Computed values

Task: estimate the DFT (PBEsol) result for ZrCrCN (P4/mmm, No. 123).
Answer: ΔH_f -0.70 eV atom⁻¹

Task: estimate the MS2 result for Ir₂Ru (Amm2, No. 38).
Answer: average DOS within approximately ±0.2 eV of the Fermi level 0.985 states/eV per atom

Task: estimate the LDA (VWN) result for BiCuO₂ (P4mm, No. 99).
Answer: calculated bandgap energy 0.00 eV

Task: estimate the DFT (PBEsol) result for TaSbO₅ (I4mm, No. 107) (at 5 GPa).
Answer: atomic volume 17.8 Å³/atom

Q: What does RPBE give for an atomically thin sheet of MoTaS₄?
A: The work function Φ is 5.83 eV.

Q: What does DFT (PBE) give for AgNi₂Co₃ (P3̄m1, No. 164) (on the lattice of Co3Ni2Cu)?
A: The average DOS within approximately ±0.2 eV of the Fermi level is 1.052 states/eV per atom, the spin polarisation near the Fermi level is -69.83 % and the maximum spin magnetic moment on a single atom is 1.755 Bohr magnetons.

Q: What does DFT (PBEsol) give for GaIn₅NAs₅ (Cm, No. 8) (+1.5% uniaxial strain along [001])?
A: The strain energy per atom is 0.966 meV/atom and the tension-positive uniaxial stress is 0.881 GPa.

Task: estimate the PBE+U result for Sn₂GaHgO₆ (R3, No. 146).
Answer: average DOS within approximately ±0.2 eV of the Fermi level 0.109 states/eV per atom